DFT (PBEsol) gives Cd4MgZnSe2Te4 [P3m1] a harmonic average of the effective mass of holes over crystal directions of 0.196 m0 and an enthalpy of mixing ΔH$_{mix}$ from the P3m1 end members Cd$_{2}$ZnSeTe$_{2}$ and Cd$_{2}$MgSeTe$_{2}$ of -20.77 meV per atom.
r2SCAN+rVV10 predicts that a nanosheet of BN [P-6m2, no. 187] (3-layer slab) has a harmonic average of the effective mass of holes over crystal directions of 2.234 m0.
DFT (PBEsol) predicts that Mg2SnSiN4 [Pc] (remark: doubtful) has a harmonic average of the effective mass of holes over crystal directions of 1.308 m0.
r2SCAN+rVV10 predicts that magnesium cadmium lead oxide (MgCd$_{2}$Pb$_{3}$O$_{6}$) [Imm2, no. 44] has a harmonic average of the effective mass of holes over crystal directions of 1.052 m0.
mBJ gives yttrium scandium aluminum oxide (YScAl$_{2}$O$_{6}$) [Imm2, no. 44] a harmonic average of the effective mass of holes over crystal directions of 1.450 m0.
r2SCAN meta-GGA predicts that a nanosheet of hafnium tin sulfide (HfSn$_{2}$S$_{6}$) [C2/m, no. 12] (1 ML) has a harmonic average of the effective mass of holes over crystal directions of 0.396 m0.
DFT (PBE) gives Mg3Zn2CdS3Se3 [P31m] a harmonic average of the effective mass of holes over crystal directions of 0.357 m0.
DFT (PBE) predicts that GeNa$_{4}$S$_{6}$Si [Cm, no. 8] has a harmonic average of the effective mass of holes over crystal directions of 1.589 m0.
DFT-LDA gives a nanosheet of yttrium chloride (YCl$_{3}$) [C2/m, no. 12] (1 ML) a harmonic average of the effective mass of holes over crystal directions of 1.510 m0.
DFT (PBE) predicts that CuLiNaO$_{8}$W$_{2}$ [P1, no. 1] (remark: doubtful) has a harmonic average of the effective mass of holes over crystal directions of 1.594 m0 and an enthalpy of mixing ΔH$_{mix}$ from the P-1 end members Li$_{2}$CuW$_{2}$O$_{8}$ and Na$_{2}$CuW$_{2}$O$_{8}$ of 7.833 meV per atom.
DFT (PBEsol) gives indium gallium aluminum phosphide (InGaAlP$_{3}$) [Cm, no. 8] a harmonic average of the effective mass of holes over crystal directions of 0.243 m0, a Hill shear modulus of 42.55 GPa, a Hill-averaged Young's modulus of 108.2 GPa, an isotropic Poisson ratio (VRH) of 0.272 and an empirical Vickers hardness estimate of 6.425 GPa.
DFT (PBEsol) predicts that indium aluminum gallium sulfide (In$_{2}$AlGaS$_{6}$) [R3, no. 146] has a harmonic average of the effective mass of holes over crystal directions of 0.627 m0 and an enthalpy of mixing ΔH$_{mix}$ from the R3c end members InGaS$_{3}$ and InAlS$_{3}$ of 1.811 meV per atom.
RPBE+D3 gives Br$_{2}$CdCl$_{2}$Mg [Cm, no. 8] a harmonic average of the effective mass of holes over crystal directions of 1.166 m0.
r2SCAN+D4 predicts that a sheet of LiO4I [I41/a] (2 layers) has a harmonic average of the effective mass of holes over crystal directions of 2.237 m0.
PBE+D3(BJ) gives Al8AsP3Sb4 [R3m] a harmonic average of the effective mass of holes over crystal directions of 0.227 m0.
GLLB-SC gives GeN$_{4}$SiSn [Pm, no. 6] (remark: doubtful) a harmonic average of the effective mass of holes over crystal directions of 2.114 m0.
DFT-LDA gives a nanosheet of BiSb$_{3}$Sn$_{2}$Te$_{8}$ [Pm, no. 6] (1 ML) (remark: doubtful) a harmonic average of the effective mass of holes over crystal directions of 0.138 m0.
DFT (PBE) gives a sheet of WSSe [Cm] (2 layers) a harmonic average of the effective mass of holes over crystal directions of 0.844 m0.
DFT (PBE) predicts that a nanosheet of Bi$_{2}$Pb$_{3}$Sb$_{4}$Te$_{12}$ (remark: doubtful) has a harmonic average of the effective mass of holes over crystal directions of 0.410 m0.
DFT (PBEsol) gives scandium tantalum niobium oxide (Sc$_{2}$TaNbO$_{8}$) [C222, no. 21] (remark: doubtful) a harmonic average of the effective mass of holes over crystal directions of 1.821 m0.
DFT (PBE) gives Ag$_{10}$Cl$_{3}$IP$_{2}$S$_{8}$ [Cm, no. 8] (remark: doubtful) a harmonic average of the effective mass of holes over crystal directions of 2.169 m0.
DFT (PBEsol) gives Al2Ga2MgZnO8 [Imm2] (remark: doubtful) a harmonic average of the effective mass of holes over crystal directions of 2.011 m0.
r2SCAN meta-GGA gives Al5InN2P4 [Pm] (remark: doubtful) a harmonic average of the effective mass of holes over crystal directions of 0.386 m0.
DFT (PBE) gives magnesium indium gallium oxide (Mg$_{2}$InGa$_{3}$O$_{8}$) [R-3m, no. 166] (remark: doubtful) a harmonic average of the effective mass of holes over crystal directions of 1.578 m0.